Calculated properties

Ni3ZrO5 (space group P3); r2SCAN+U; formation energy per atom: -2.02 eV per atom
YRuGaSb3 (space group P1), no spin; r2SCAN+rVV10; formation energy per atom: -0.35 eV per atom